Simulation summary

r2SCAN with semicore states predicts that an In atom (bonded to 5 O at 2.04 to 2.19 Å) in a-In–Ga–Zn–O with cation ratio In:Ga:Zn = 2:1:2 (pristine structure from quench run 7) (remark: such values missed their lab check, which had only other elements; a learned potential made the glass) has a quadrupole coupling C_Q of ¹¹⁵In of 211 MHz.